Computed values

Task: estimate the GGA-PBEsol result for a (010)-oriented double perovskite Ca2AlTaO6 surface (10.8 Å thick film).
Answer: surface energy γ 1.53 J m-2

Task: estimate the HISS result for the (10-11) surface of Co2ZnSn4 (R-3m) (7.2 Å film) (remark: doubtful: it includes the strain energy of another functional's geometry).
Answer: surface energy γ 1.05 J m-2

Task: estimate the LDA result for a (010)-oriented Ru3NiAl6 surface (Amm2, No. 38) (6.5 Å thick film) (remark: doubtful: it includes the strain energy of another functional's geometry).
Answer: surface energy γ 2.21 J m-2

Q: What does HSE give for the (100) surface of NaMg2InSe4 (I-42m) (12.5 Å film)?
A: The surface energy γ is 0.58 J m-2.

Q: What does SOGGA give for a (101)-oriented Sc5Ag4Zn surface (P4/mmm, No. 123) (6.6 Å thick film) (remark: doubtful: it includes the strain energy of another functional's geometry)?
A: The surface energy γ is 1.60 J m-2.

Q: What does HSE give for a (001)-oriented inverse perovskite Sr3GeO surface (Pnma, No. 62) (10.6 Å thick film) (remark: doubtful: it includes the strain energy of another functional's geometry)?
A: The surface energy γ is 0.60 J m-2.

Q: What does r2SCAN+D3(BJ)-ATM give for a (100)-oriented Sc5GeS4 surface (I4/m, No. 87) (8.2 Å thick film)?
A: The surface energy γ is 1.17 J m-2.

Task: estimate the r²SCAN result for the (001) surface of RhAsP (P21/c) (11.0 Å film).
Answer: surface energy γ 1.26 J m-2